With RPBE//r2SCAN+rVV10, we obtain for the reaction Ru(chd)(CO)3 → RuC9H8O3* (in which its C bonds to the surface's O; Ru(chd)(CO)3 = tricarbonyl(1,3-cyclohexadiene)ruthenium) on disordered RuO2 layer on Ru(0001), with 3.8 OH per nm² (a model of ruthenium's native oxide) (1.57 nm² cell) (remark: not checked against measurements; its electronic state is in doubt; one patch of a glass that a learned potential made) a reaction energy before product desorption, relative to the separated reactants of 0.47 eV. With HSE06-D3(BJ)//r2SCAN+rVV10, we obtain for the reaction O-H* + NiCp2 → O-Ni(C5H5)* + CpH (NiCp2 = bis(cyclopentadienyl)nickel) on non-crystalline SiO2 with 4.1 surface OH groups per square nanometer (lateral cell area: 1.45 nm²) (remark: not checked against measurements; one patch of a glass that a learned potential made; the reference surface relaxed to a lower form; the slab has a lower form) a reaction energy before product desorption, relative to the separated reactants of -0.43 eV, an overall energy change of reaction from isolated reactants to isolated products of 0.28 eV, a ΔE, separated reactants → separated products, annealed surface of 0.05 eV and a ΔE_des (gaseous product) of 0.71 eV. Calculations on the reaction Si-H* + MoOCl4 → Si-Cl* + MoHOCl3 on Si(110), with one H on each top Si atom (1.25 nm² cell) with r2SCAN+rVV10 (remark: not checked against measurements) yield an overall energy change of reaction from isolated reactants to isolated products of -0.20 eV. Calculations on the reaction Al(iBu)3 → Al(iBu)2* + iBu* (Al(iBu)3 = triisobutylaluminium) at a full inhibitor layer of (dimethylamino)trimethylsilane (bound by SiMe3(NMe2) → SiC5H14N* + ½ H2; 2.0 per nm²) on bare W(110) (1.48 nm² cell) with r2SCAN+rVV10 (remark: not checked against measurements; the inhibitors move aside, over an unknown barrier) yield a reaction energy before product desorption, relative to the separated reactants of 0.61 eV. With HSE06-D3(BJ)//r2SCAN+rVV10, we obtain for the reaction Ru(C6H6)(chd·H)* + H2 → Ru(chd·H)(H2)* + C6H6 (with the co-reactant's H-H bond parted) on amorphous WO3 with 4.1 OH per nm² (a model of tungsten's native oxide), carrying the product of O-H* + Ru(C6H6)(chd) → O-Ru(C6H6)(chd·H)* (1.46 nm² cell) (remark: not checked against measurements; one patch of a glass that a learned potential made) an overall energy change of reaction from isolated reactants to isolated products of 0.18 eV. With rev-vdW-DF2//r2SCAN+rVV10, we obtain for the reaction RuO4 → RuO3* + O* at a full inhibitor layer of iodoethane (bound by EtI → C2H5* + I*; 1.7 per nm²), less one molecule per cell, on clean (100) surface of TiN (lateral cell area: 1.78 nm²) (remark: not checked against measurements; its electronic state is in doubt; other bonds change too) a reaction energy before product desorption, relative to the separated reactants of -6.76 eV. Calculations on the reaction Si-H* + Ru(tmm)(CO)3 → Si-Ru(CO)3(tmm·H)* (Ru(tmm)(CO)3 = tricarbonyl(trimethylenemethane)ruthenium) on fully H-covered 4H-SiC(0001) with one adatom on each top Si site (lateral cell area: 0.98 nm²) with rev-vdW-DF2//r2SCAN+rVV10 (remark: not checked against measurements; on the hexagonally stacked one of this polytype's two terraces) yield a reaction energy before product desorption, relative to the separated reactants of 0.07 eV. With rev-vdW-DF2//r2SCAN+rVV10, we obtain for the reaction Hf(NMe2)4 → HfC6H18N3* + C2H6N* (Hf(NMe2)4 = tetrakis(dimethylamido)hafnium) at a full inhibitor layer of aniline (bound by aniline → C6H6N* + ½ H2; 3.9 per nm²), less one molecule per cell, on Mo(110) + (2×1)-O(3-fold hollow) at θ = 1/2 (lateral cell area: 1.82 nm²) (remark: not checked against measurements; the inhibitors move aside, over an unknown barrier) a reaction energy before product desorption, relative to the separated reactants of 0.29 eV. Calculations on the reaction O-H* + Ru(EtCp)2 → O-Ru(EtCp)* + EtCpH (Ru(EtCp)2 = bis(ethylcyclopentadienyl)ruthenium) at a full inhibitor layer of bis(dimethylamino)dimethylsilane (bound by SiMe2(NMe2)2 + H* → SiC4H12N* + C2H7N; 2.0 per nm²), less one molecule per cell, on amorphous MoO3 with 4.1 OH per nm² (a model of molybdenum's native oxide) (1.46 nm² cell) with rev-vdW-DF2//r2SCAN+rVV10 (remark: not checked against measurements; one patch of a glass that a learned potential made) yield a reaction energy before product desorption, relative to the separated reactants of -0.35 eV and an overall energy change of reaction from isolated reactants to isolated products of 0.96 eV. With rev-vdW-DF2//r2SCAN+rVV10, we obtain for the reaction GeCl4 → GeCl3* + Cl* on non-crystalline HfO2 with 6.7 surface OH groups per square nanometer (lateral cell area: 1.19 nm²) (remark: not checked against measurements; one patch of a glass that a learned potential made) a reaction energy before product desorption, relative to the separated reactants of -1.10 eV. With optB88-vdW//r2SCAN+rVV10, we obtain for the reaction C4H7O2* + H2O → nPrCOOH + OH* at a full inhibitor layer of butanoic acid (bound by nPrCOOH → C4H7O2* + ½ H2; 6.1 per nm²) on clean Cu(111) surface (lateral cell area: 1.48 nm²) (remark: r2SCAN+rVV10 missed its lab check on layers' densities and losses) a reaction energy before product desorption, relative to the separated reactants of -0.06 eV, an overall energy change of reaction from isolated reactants to isolated products of 0.97 eV, a ΔE, separated reactants → separated products, annealed surface of 0.45 eV and a ΔE_des (gaseous product) of 1.03 eV. Calculations on the reaction [C6H6N]* + Hf(MeCp)2Me2 → Me* + [C6H6N]Hf(MeCp)2Me* (Hf(MeCp)2Me2 = dimethylbis(methylcyclopentadienyl)hafnium) at a full inhibitor layer of aniline (bound by aniline → C6H6N* + ½ H2; 1.9 per nm²), less one molecule per cell, on clean Ru(0001) surface (lateral cell area: 1.57 nm²) with optB88-vdW//r2SCAN+rVV10 (remark: not checked against measurements) yield a reaction energy before product desorption, relative to the separated reactants of -1.69 eV.